According to MACE-MPA-0 (machine-learned potential), LaYCu2O4 in P-3m1, No. 164 has a mean atomic volume of 17 Å3/atom.
According to r2SCAN+rVV10, a neutral vacancy on the Cu sublattice (VCu) in Ag3Cu2 in R-3m, No. 166 (35-atom cell) has a density of states within about 0.4 eV of the Fermi energy of 0.272 states/eV per atom.
At the r²SCAN level, Cl substituting for F (ClF) in RaFAt in P4/nmm, No. 129 (1 in 8) shows a ΔE_sub of 2.4 eV.
According to HSEsol, the (110) surface of Rb2NaNiF6 in Fm-3m (11.8 Å film) has a highest spin moment of any atom of 0.864 μ_B.